| crystal | system | functional | remark | bond dissociation energy at 0 K [eV] |
|---|---|---|---|---|
| C2H5Cl → CH2ClCH2 + H (gas phase) | parent molecule: chloroethane | B2GP-PLYP-D3(BJ)//ωB97X-D3(BJ) | not checked against measurements | 4.21 |
| gas-phase dissociation c-C4H6F2 → C4H5F2 (SMILES FC1(F)[CH]CC1) + H | parent molecule: 1,1-difluorocyclobutane | CCSD(T)//ωB97X-D3(BJ) | not checked against measurements | 4.32 |
| gas-phase dissociation Si(iPr)Cl2 → SiCl2 + iPr | - | PBE0-D3(BJ)//ωB97X-D3(BJ) | not checked against measurements | 1.84 |
| ScI2(OH) → ScI(OH) + I (gas phase) | - | r2SCAN-D4//ωB97X-D3(BJ) | not checked against measurements | 3.82 |